Calculations on trigonal Co5Ni3SiGe3 (P3m1) (at 4 gigapascals) with PBEsol yield a change in cell volume of -1.767 %.
With r2SCAN, we obtain for Cd3BiNAs2 (P-6m2) (at 1.5 GPa) a change in cell volume of -2.405 %.
Calculations on tetragonal Cd2ZnTe3 (I-4m2) (at 4 gigapascals) with PBEsol yield a change in cell volume of -7.278 %.
Calculations on trigonal KAuSeO6 (P312) (at 8 gigapascals) with PBE yield a change in cell volume of -12.41 %.
Calculations on tetragonal MnFeNi6 (P4/mmm) (at 5 gigapascals) with PBEsol yield a change in cell volume of -2.237 %.
Calculations on Au2Bi (P63/mmc) (at 1 GPa) with PBEsol yield a change in cell volume of -0.897 %.
With PBEsol, we obtain for tetragonal HfZrCN (P4/mmm) (at 3 gigapascals) a change in cell volume of -1.115 %.
Calculations on trigonal YInN2 (P-3m1) (at 4 gigapascals) with PBEsol yield a change in cell volume of -2.185 %.